First-principles data

formula; space group; case; theory; remark; result
thermal ALD of ruthenium films on Ru(0001) from RuF₅, with H₂ as the second reactant; -; doses: 10 Pa for 2 s then 100 Pa for 10 s, with 5 s purges; a mean-field microkinetic model on r²SCAN+rVV10//rev-vdW-DF2 (worse than guessing on published processes); "this model missed its lab check; self-limited growth; the outcome rests on a by-product's vapour pressure, which is very unsure"; net GPC (Ru, 200 °C) 3.7 atoms/nm²
NbPd2; Immm; -; RPBE; -; "cell parameter a 2.8734 Å; unit-cell edge length b 3.9707 Å; c lattice constant 8.5304 Å"
alpha-silicon nitride; P31c; H incorporated on the N sublattice (HN), on the 2a site with 3 Si neighbours at a mean 1.73 Å; r2SCAN; -; "minimum H–Si interatomic distance in charge state +2 1.92 Å; H displacement from the ideal lattice site, charge state +2 0.03 Å; minimum H–Si interatomic distance in charge state 0 1.41 Å; H displacement from the ideal lattice site, charge state 0 0.67 Å; minimum H–Si interatomic distance in charge state -1 1.45 Å; H displacement from the ideal lattice site, charge state -1 0.85 Å"
OH-terminated amorphous HfO₂ (6.7 OH nm⁻²); -; reaction O-H* + MoOF4 → O-MoOF3* + HF, 1.19 nm² cell, gas at 10 Pa; transition-state theory on r²SCAN+rVV10; "this method missed its lab check on sticking probabilities; includes a rearrangement of the surface; one patch of a glass that a learned potential made; the adsorbed molecule has a nearly broken bond; the products lie above the transition state; the saddle covers only part of the step"; "Arrhenius activation energy at 250 °C, relative to the adsorbed state 0.77 eV; log10 A (s⁻¹), reaction from the adsorbed state, 250 °C 12.9; log10 of the forward rate constant from the adsorbed state (s⁻¹) at 250 °C 5.4"